DFT results

Formula & Case & Theory & Remark & log10 of the net turnover frequency in s⁻¹ at 150 °C, neglecting competing reactions & log10 of the net turnover frequency in s⁻¹ at 250 °C, neglecting competing reactions & log10 of the net turnover frequency in s⁻¹ at 350 °C, neglecting competing reactions \\
\hline
non-crystalline SiO$_{2}$ with 4.1 surface OH groups per square nanometer & reaction O-H* + AlMe3 → O-AlMe2* + CH4 (AlMe3 = trimethylaluminium) at a full inhibitor layer of bis(dimethylamino)dimethylsilane (bound by SiMe2(NMe2)2 + H* → SiC4H12N* + C2H7N; 2.1 per nm²), 1.45 nm² cell, gas at 10 Pa & transition-state theory on r2SCAN+rVV10 & not checked against measurements; one patch of a glass that a learned potential made; the slab has a lower form; with estimated vibrations & -2.2 & -1.5 & -1.5 \\
amorphous Si$_{3}$N$_{4}$ with 4.3 NH$_{2}$ and 4.3 NH per 100 Å² of surface & reaction N-H* + HfCp(NMe2)3 → N-Hf(C5H5)(NMe2)2* + HNMe2 (HfCp(NMe2)3 = (cyclopentadienyl)tris(dimethylamido)hafnium) at a full inhibitor layer of trichloro(propyl)silane (bound by Si(nPr)Cl3 + H* → SiC3H7Cl2* + HCl; 2.6 per nm²), less one molecule per cell,, 1.16 nm² cell, gas at 10 Pa & transition-state theory on optB88-vdW//r2SCAN+rVV10 & not checked against measurements; its edge-sharing tetrahedra may be unusually reactive; one patch of a glass that a learned potential made; the slab has a lower form; with estimated vibrations & -18.9 & -16.6 & -15.0 \\